Calculated properties

PBEsol predicts that substitutional Al on the Zn site (Al(Zn)) (site 1 of 3) in monoclinic Mg₂Zn₅O₇ in C2/m (1/15 substitution) has a calculated largest eigenvalue gap in the neighborhood of the Fermi level of 1.528 eV and a calculated HOMO-LUMO energy gap ΔE_HL of 0.000 eV. r2SCAN gives substitutional Ag on the Bi site (Ag(Bi)) in hexagonal Ti₆ZnBi in P-6m2 (1/6 substitution) a substitution energy of 0.9 eV.